Simulation summary

Crystal & Symmetry & System & Theory & Remark & Result \\
\hline
clean Ru(0001) & - & surface Ru atom (bonded to H and 9 Ru, and to Si of the adsorbate; 0.1 Å above the adsorbate-free surface's top heavy atom; one of 3 alike) beside the adsorbed product of the step SiH2* → SiH* + H* (earlier: SiH4 dissociates at its bond to H, then the fragment gives H to the face), surface coverage 0.99 nm⁻² & PBEsol ΔSCF on r2SCAN+rVV10 geometries & its lab check passed, but had no case like this; one H had left the Si atom beforehand, which the equation doesn't show; the product may have lower forms & Fermi-referenced Ru 3d5/2 XPS binding energy calibrated to a single measured peak 279.67 eV; Ru 3d5/2 core-level shift with respect to the substrate line -0.32 eV \\
monoclinic ZrO2 & P21/c & interstitial F next to interstitial H, charge +1, C1 symmetry, local vibrational mode: the highest of 2, mainly a stretch of O-H & RPBE at r2SCAN's lattice & - & harmonic frequency ω 3521 cm-1 \\